Calculated properties

One impact of a neutral 25 eV Kr atom on dimerized Si(100) (2×1) with a single Cl chemisorbed on every dimer atom (0° incidence (along the normal), aimed 0.1 Å from the top Si atom, passing an Cl 1.9 Å above the top at 0.75 Å and an Si at the top at 0.10 Å, slab temperature 0 K, depths from the uppermost host atom, positive into the slab) was studied in r2SCAN molecular dynamics (remark: one trajectory, not a mean), where its gain in potential energy (at 56.4 fs) equals 3.06 eV, its gain in potential energy (at 73.4 fs) equals 6.64 eV, its gain in potential energy (at 122.7 fs) equals 15.20 eV, its gain in potential energy (at 248.4 fs) equals 15.75 eV, its gain in potential energy (at 371.4 fs) equals 13.36 eV and its gain in potential energy (at 449.4 fs) equals 13.76 eV.